crystal, system, theory, remark, Bader charge of that N [e]
substitutional nitrogen impurity (N_O) in amorphous In-Ga-Zn-O of composition In:Ga:Zn = 2:1:3, "charge state 0, bond lengths N–Zn 1.88 and 2.00 Å, N–In 2.17 Å", DFT (r2SCAN), a learned potential made the glass, -1.13